Crystal, Space group, Theory, Result, experiment
AgGa2AsSe2, I-4m2, DD-RSH-CAM with spin-orbit coupling, "theoretical bandgap difference (lowest direct − fundamental, DD-RSH-CAM) 0.00 eV", -
14H-silicon carbide, -, DFT (r2SCAN), modulus of elasticity in shear 203 GPa; Young's modulus 469 GPa, "SiC (α, P63mc): shear modulus 179 GPa, Young's modulus 450 GPa (pressureless-sintered dense commercial ceramic)"